cubic Li2PtGe in No. 216
functional: r2SCAN
ΔEf: -0.66 eV/atom

Ag2ZnTeI2 in P3m1
functional: r2SCAN
ΔEf: -0.38 eV/atom

thortveitite-type Mg2As2O7
functional: HSE06
ΔEf: -1.94 eV/atom

rhombohedral Al6Si4Sb in No. 167
functional: r2SCAN
ΔEf: 0.34 eV/atom

orthorhombic ScVB4 in No. 71
functional: r2SCAN
ΔEf: -0.85 eV/atom

tetragonal LiTc2B2 in No. 127
functional: r2SCAN
ΔEf: -0.41 eV/atom

rhombohedral CaNiO2 in No. 166
functional: r2SCAN+U
ΔEf: -2.21 eV/atom

La4CH2Br2 in R-3m
functional: r2SCAN
ΔEf: -1.07 eV/atom

VCrH4 in P4/mmm
functional: r2SCAN
ΔEf: -0.16 eV/atom

tetragonal NaCaCu2Sb4 in No. 99
functional: PBEsol
ΔEf: -0.28 eV/atom

trigonal Sr2NI in No. 164
functional: r2SCAN+rVV10
ΔEf: -1.31 eV/atom

RbHgCrO4 in C2/m
functional: r2SCAN+rVV10
ΔEf: -1.71 eV/atom

rhombohedral Tl2ScSe2 in No. 166
functional: PBE
ΔEf: -0.96 eV/atom

tetragonal YB2C2 in No. 127
functional: r2SCAN+rVV10
ΔEf: -0.56 eV/atom

orthorhombic KAg2Sb in No. 63
functional: PBEsol
ΔEf: -0.19 eV/atom

tetragonal PtN4Cl4 in No. 87
functional: r2SCAN+D4
ΔEf: -0.21 eV/atom